SiO2 on (1-100) 4H-SiC, interstitial C (charge +1; spin moment 1 μB; 3.5 Å into the amorphous SiO2 from the interface; nearest its centre are C at 0.0 Å, O at 1.1 Å and O at 2.8 Å) in a stack; PBEsol on HSE06 geometries (remark: atoms' shifts narrowly missed their lab check; one small model of the interface; atoms move off their sites); defect-induced initial-state Si 2p core-level shift for one atom 3.8 Å from the defect center 0.30 eV; defect-induced O 1s core-level binding energy shift (initial-state approximation, single atom at 3.9 Å from the defect centre, lower-valued of 2 groups there) 0.29 eV; defect-induced initial-state O 1s binding-energy shift for one atom 3.9 Å from the defect center (higher-valued of 2 site types at that distance) 0.72 eV
amorphous SiOC (9 at.% C, no H, modeled as Si42C10O64), reaction Si-O + CH3OH → Si-OCH3 + H-O of one molecule with one Si-O bond, one bond chosen as representative, 1.67 Å long, coordination 3 O + 1 C at the attacked Si and 2 Si at the leaving O, angle at that O 131°; transition-state theory on r²SCAN+rVV10 (remark: not checked against measurements; the glass is a bond-switching model; other bonds change too; may be several orders of magnitude too high; includes the molecule's move from another atom, where it may react more easily; no tunnelling or back reaction); log10 of the first-order rate constant in s⁻¹ at 25 °C for a molecule adjacent to the bond -28.6
Al(CH3)3* → Al(CH3)2* + CH3* over CoAl(110) terminated by Al and Co, PF3 precoverage 3.3 nm⁻², periodic surface cell of 0.91 square nanometres; r²SCAN+rVV10//rev-vdW-DF2 (remark: the same calculation in rev-vdW-DF2 missed its lab check on clean surfaces' barriers; it may split as it lands; the energy of spin polarization is rev-vdW-DF2's; no saddle, as the path falls straight to the products; the slab's lower magnetic state isn't used; DFT didn't follow the whole path); energy barrier of the proposed pathway from the adsorbed reactant 0.31 eV
elementary step RuH2(PF3)4* → RuH2(PF3)3* + PF3* on RuAl(110) with mixed Al/Ru termination; optB88-vdW//rev-vdW-DF2 (remark: this method puts whole depositions too far uphill; a pose with a barely broken bond is lower); ΔE of reaction with adsorbates at infinite separation -2.63 eV
N vacancy with added 2 H near the interface of pseudomorphic Al0.25Ga0.75N on GaN(0001), 1.6 Å from the Al0.25Ga0.75N/Ga-face GaN(0001) interface (interface 1), on the GaN side; hybrid DFT (HSE06) (remark: one site in one model; this method missed its lab check); Fermi contact coupling of 69Ga at the atom carrying the most spin, charge state 0 1064.2 MHz
monoclinic HfO2 (space group P21/c), Nb on Hf's site next to Sr on Hf's site, charge 0, spin 1/2, about C1 symmetry, nucleus: Sr with 7 O at 2.33 to 2.47 Å, part of the defect, 2.37 Å from the atom with the most spin; hybrid DFT (HSE06) (remark: this charge is never the stable one; the sign means little, as η is near 1); ⁸⁷Sr quadrupolar coupling constant C_Q 67.6 MHz; quadrupole asymmetry parameter 0.98
Al2O3 film on the GaN(0001) substrate, O atom (bonded to 3 Al at 1.75 to 1.92 Å; 2.6 Å from the defect's centre; 2.8 Å into the amorphous Al2O3 from the interface at the Ga face (0001) of GaN) at an O vacancy with added 2 F (charge 0; 0.7 Å into the amorphous Al2O3 from the interface at the Ga face (0001) of GaN) in a stack; PBEsol ΔSCF on HSE06 geometries (remark: atoms' shifts narrowly missed their lab check; one small model of the interface; the glass has partly ordered); O 1s binding energy shift with respect to the same atom without the defect -0.41 eV; O 1s ΔBE, initial-state part (with defect minus without, same atom) -0.40 eV; final-state term of ΔE_B(O 1s) relative to the same atom in the defect-free model -0.01 eV
α-phase Ga2O3 (space group R-3c) with 6.25% of the Ga atoms replaced by Ce (2.6×10²¹ cm⁻³), periodically doped with neutral impurities, r2SCAN cell parameters from before doping, excluding SOC; TASK on r²SCAN geometries (remark: not checked against measurements; dopant states pin the Fermi level, so the carrier count is an estimate); net magnetic moment per dopant 0.93 Bohr magnetons; Ce local moment 0.87 Bohr magnetons; local magnetic moment on the neighbors of Ce -0.04 Bohr magnetons
Si0.5Ge0.5(100)-(2×1), with one Cl on each dimer atom, etch step (*Ge)2(*GeCl)SiCl + Cl(g) → (*Ge)2SiCl2 + *GeCl• (Cl• breaking the Si-Ge dimer bond, from the Si side), at a site where one Si atom starts bonded to Cl at 2.04, Ge at 2.38, Ge at 2.39, Ge at 2.46 Å, 1.22 nm² cell; HSE06-D3(BJ)//r²SCAN+rVV10 (remark: this method missed its lab check on barriers; its electronic state is in doubt; one random arrangement of the alloy; semilocal DFT tends to lower or remove radicals' barriers; without the halogen atom's spin-orbit coupling); ΔE_TS (relative to the separated reactants) -1.41 eV
GaN, niobium atom occupying a gallium lattice site, charge 0, spin 1, about C3v symmetry, nucleus: N with 3 Ga at 1.93 Å and 1 Nb at 2.16 Å, 2.16 Å from the atom with the most spin; DD-PBE0 on HSE06 geometries; ¹⁴N isotropic hyperfine coupling constant -3.10 MHz; dipolar hyperfine coupling T of ¹⁴N (A∥ = A_iso + 2T) -0.68 MHz; e²Qq/h (¹⁴N) -1.02 MHz; net unpaired spin inside the atomic Voronoi polyhedron 0.073 electrons
GaAs, complex of interstitial hydrogen and a copper atom occupying a gallium lattice site, N↑ − N↓ equivalent to 1 μB at q = 0 and 0 μB at q = -1; hybrid DFT (HSE06) (remark: such barriers missed their lab check, and real ones can be far lower); classical thermal barrier for electron capture from the 1D configuration-coordinate model, starting charge state 0 2.32 eV
InP, complex of a missing phosphorus atom and a selenium atom occupying a phosphorus lattice site, charge +1, spin 1/2, about C1 symmetry, nucleus: P with 4 In at 2.55 to 2.56 Å, 2.55 Å from the atom with the most spin; PBEsol on HSE06 geometries (remark: this charge is never the stable one); net unpaired spin inside the atomic Voronoi polyhedron 0.068 electrons
GaP (F-43m) with Zn replacing 1.56% of the Ga atoms (3.9×10²⁰ cm⁻³), periodically doped with neutral impurities, r2SCAN cell parameters from before doping, excluding SOC; LAK on r²SCAN geometries (remark: not checked against measurements); Fermi energy below the valence band edge for jellium doping of the pure host to the same hole density 0.131 eV
C_O near the a-HfO2/a-InGa3Zn2O8 interface, 1.9 Å from interface 1 on the amorphous InGa3Zn2O8 side; DFT (r2SCAN) (remark: one site in one model; shallow levels aren't counted; includes a wider rearrangement of the stack); only stable charge state within the gap of amorphous InGa3Zn2O8 6 e
RuTi (space group Pm-3m), Re migration by the vacancy mechanism, on Ti's site, paired with a vacancy of Ti; DFT (r2SCAN) (remark: not checked against measurements; may not be converged with the cell's size); binding energy of the solute–vacancy pair (positive values mean binding) 0.42 eV
Mg_4 cluster on the bare TiSi2(001) surface of the C54 phase, before reaction with the surface; r²SCAN+rVV10 (remark: this method missed its lab check; rests on an intact structure that is metastable against reacting with the surface; the thin slab distorts; the surface is metastable, as it has a lower form); E_upright/heaped − E_flat 1.07 eV
MoF6 adsorbed on hydroxylated wurtzite ZnO(0001) with 5.6 bridging OH per nm², undissociated, 0.92 molecules/nm²; HSE06-D3//r²SCAN+rVV10 (remark: not checked against measurements; partly dissociated, with a bond stretched by over 18%; the slab has an unscreened polarization field; a bond of the surface opens); adsorption energy (negative if bound) -3.25 eV
Si(100)-(2×1), with one F on each dimer atom, F atom (in F4S, which has no bond to the surface; bonded to S; F-S 1.75 Å; one of 2 alike) of reacted SF6 (split into F4S (with no bond to the surface) and 2 × F (on Si)), coverage 0.85 per nm²; r²SCAN on r²SCAN+rVV10 geometries (remark: other products may be lower); ground-state partial charge on F from Bader analysis -0.67 e; Bader charge on core-ionised F, counting the hole's positive charge 0.02 e; adsorbate Bader electron gain in the core-hole state (overstates charge transfer) 0.08; range (max − min) of F 1s shifts over like atoms in the initial-state approximation 0.69 eV
clean (10-10) surface of AlN, N atom (in C9H24HfN3; bonded to 2 C and Hf) of reacted Hf(NEtMe)4 (split into C9H24HfN3 (on Al and N) and C3H8N (on Al)), θ = 0.59 nm⁻²; PBEsol ΔSCF on r²SCAN+rVV10 geometries (remark: its lab check passed, but had no case like this; other products may be lower); N 1s core-level binding energy (CLBE, from the surface's pre-adsorption vacuum level, aligned to one measured peak) 403.08 eV; XPS chemical shift of N 1s from the substrate component 1.73 eV
aqueous-phase hydrolysis of the Si-N linkage by H3O⁺ in the SiF3-NHSi(CH3)3 cluster representing SiCN, plus 3 explicit H2O, etchant conc. 1 M, proceeding associatively; r²SCAN-D4/SMD//B3LYP-D4 (remark: this method missed its lab check; probably too high, as the hydronium must stay beside the bond); Gibbs energy ΔG of the post-reactive complex relative to the reactants at infinite separation (25 °C) -46.7 kJ/mol
surface reaction CH3CH2I_ads → CH2CH2I_ads + H_ads on Mo(110) with 10.7 × 10¹⁴ cm⁻² of preadsorbed O, periodic surface cell of 1.12 square nanometres; rev-vdW-DF2 (remark: not checked against measurements; the layer rearranges into a higher form than its reference, and a lower one may exist; the layer rearranges into a lower form than its reference; the layer has a lower arrangement that the search missed); ΔE of reaction with adsorbates at infinite separation 0.36 eV
interstitial H in amorphous In-Sn oxide (In:Sn = 9:1), 153-atom sample no. 2; r²SCAN + transition-state theory (remark: a learned potential made the glass; the activation energy is too high, to judge by measurements on In-Ga-Zn oxides); common logarithm of the defect's diffusion coefficient in cm² s⁻¹, charge state +1, 100 °C -16.2; common logarithm of the defect's diffusion coefficient in cm² s⁻¹, charge state +1, 200 °C -13.2; common logarithm of the defect's diffusion coefficient in cm² s⁻¹, charge state +1, 300 °C -11.2; common logarithm of the defect's diffusion coefficient in cm² s⁻¹, charge state +1, 400 °C -9.9
amorphous InZnO_x (In/Zn = 5/1), O atom (bonded to 2 In and 2 Zn; 3.61 Å from the defect) at an O vacancy (charge +2; the missing O was bonded to 2 In and 1 Zn; nearest metals Zn at 2.3 Å, In at 2.5 Å, In at 2.9 Å, Zn at 3.2 Å and In at 3.2 Å); HSE06 on r²SCAN geometries (remark: such values missed their lab check; a learned potential made the glass); oxygen-17 quadrupolar coupling C_Q 2.19 MHz
IrAl (space group Pm-3m), randomly placed Ti atoms on Al sites, 6.1 per 100 lattice sites, or 12% of the Al sites; DFT (PBEsol) (remark: a cell changed shape, which a film might not allow); r.m.s. atomic displacement √⟨u²⟩ relative to the lattice sites 0.05 Å; peak principal strain w.r.t. the perfect crystal of equal volume, any cell, error up to 2 percentage points 4.3 %
α-AlF3(01-12) at its sixfold site, reaction Al(TMEDA)* + 3 F* → Al vacancy + AlF3(TMEDA)(g) (TMEDA = tetramethylethylenediamine) at a top Al atom (originally bonded to 6 F), 1.92 nm² cell; HSE06-D3(BJ)//r²SCAN+rVV10 (remark: not checked against measurements); etch product desorption energy 5.86 eV
the aqueous cleavage of the Mo-O bond of MoO2(OH)-OMoO2OH (a cluster model of MoO3) by HF2⁻, no further explicit waters, etchant at 1 mol/L, a path on which the metal first binds the new group; ωB97M-V/SMD//B3LYP-D4 (remark: this method missed its lab check; includes the metal's uptake of water; the metal may hold too few waters; with so few waters the separated reactants lie too high, so the etchant seems too reactive; forms with a further bridge, which can be much lower, were left out); G(reactant complex) − G(separated reactants) at 25 °C -20.5 kJ/mol; Gibbs free energy of the first transition state (Mo-F bond formation) relative to the separated reactants at 25 °C -9.2 kJ/mol; ΔG(separated reactants → intermediate) at 25 °C, with the bond still intact and a new ligand other than water on the metal -26.5 kJ/mol; Gibbs energy of the second transition state relative to the separated reactants (Mo-F forms, Mo-O breaks and H transfer, 25 °C) -18.8 kJ/mol; Gibbs energy ΔG of the post-reactive complex relative to the reactants at infinite separation (25 °C) -34.9 kJ/mol
tetragonal (P42/nmc) Hf0.5Zr0.5O2 with uncompensated vacancies on 3.12% of the O sites, clamped to the polar phase's (001) plane at -2% biaxial strain, in its own lowest orientation, one quasi-random Hf16Zr16O62 cell; r²SCAN+rVV10; mean Born charge of hafnium 5.40 e; mean Born charge of zirconium 5.13 e; mean Born charge of oxygen -2.72 e
4H-SiC, interstitial iron; DD-RSH-CAM (remark: a lower state may be missing; less sure for a partly filled d or f shell; a charge may not be stable; this method missed its lab check); trap level E_t − E_v (2+/3+) 0.12 eV; trap depth E_c − E_t (2+/3+) 3.22 eV
trigonal Ta2C (space group P-3m1), yttrium diffusion by exchange with a vacancy, substituting for Ta, as a complex with a vacant Ta site; RPBE on r²SCAN geometries (remark: the same calculation in r2SCAN missed its lab check); activation energy for diffusion with a frozen-in vacancy concentration 2.97 eV
amorphous InZnO_x (In/Zn = 2/1), O atom (neighbours In at 2.07 Å (which has 5 O), In at 2.12 Å (5 O), In at 2.16 Å (5 O)), quenched structure 7, no defects, broadening of 1 eV, energy axis shifted so the ZnO peak matches experiment; r²SCAN with a full core hole (remark: such values missed their lab check; a learned potential made the glass); O K-edge absorption onset at a cross section of 0.25 Mb 531.36 eV; center of gravity of the O K-edge absorption from 528 to 548 eV 538.02 eV; position of the 1st of 4 absorption peaks at the O K edge 533.1 eV; O K-edge XAS peak position (peak 2 of 4) 535.6 eV; E_peak (O K-edge absorption, peak 3 of 4) 537.3 eV; X-ray absorption peak energy E_p (O K edge, 4th of 4 peaks) 546.0 eV
the reaction Ir(acac)(CO)2* → Ir(acac)(CO)* + CO* on Ir(211) precovered with 7.7 CO per nm², 1.82 nm² cell, acac: acetylacetonate; r²SCAN+rVV10//rev-vdW-DF2 (remark: the same calculation in rev-vdW-DF2 missed its lab check on clean surfaces' barriers; an adsorbed state may be short-lived; it may split as it lands); activation energy from the adsorbed reactant 0.02 eV
bare m-WO3(001) surface, etch step Cl2(g) → Cl (on 1 O) + Cl (on 1 W) (Cl2 breaking its Cl-Cl bond), in-plane supercell area: 1.08 nm2; HSE06-D3(BJ)//r²SCAN+rVV10 (remark: not checked against measurements); adsorption energy E_ads prior to reaction, with negative values for exothermic adsorption -0.49 eV; reaction energy referenced to the separated reactants 0.76 eV